[r2SCAN on HSE06 geometries] zinc(II) oxide, Ag_{Zn}–V_{Zn} pair, q = 0, S = 1/2, approximate Cs symmetry: net spin on all the Ag atoms = 0.00 electrons, net spin on all the O atoms = 0.93 electrons, net spin on all the Zn atoms = 0.07 electrons